Simulation summary

Formula & Functional & Result \\
\hline
cubic ZrO$_{2}$(111)/trigonal MgI$_{2}$(0001) heterojunction & r2SCAN+rVV10 with HSE06 band edges & valence-band edge of ZrO$_{2}$ above that of MgI$_{2}$ -1.16 eV; conduction-band edge of ZrO$_{2}$ above that of MgI$_{2}$ -0.300 eV \\
Fm-3m NiO(100) on F-43m LiAlGe(110) & r2SCAN+rVV10 with HSE06 band edges & valence-band edge of NiO above that of LiAlGe -2.08 eV; conduction-band edge of NiO above that of LiAlGe 2.22 eV \\